At the r2SCAN level, ZrCuAl [Imma] shows a lattice parameter along the a axis of 5.114 Å, a lattice parameter b of 5.244 Å, a cell length c of 7.238 Å, a ρ of 6.220 g/cm3, a mean nearest-neighbour distance of 2.711 Å and a min. Cu–1NN distance of 2.557 Å. At the MACE-MPA-0 (machine-learned potential) level, KLiAgAs [R3m] shows a volume of 26.2 Å³/atom.